In$_4$AuAg$_3$N$_4$I$_4$ [No. 5] by PBE → energy of mixing from AgInNI and AuInNI in the I212121 structure -2.961 meV/atom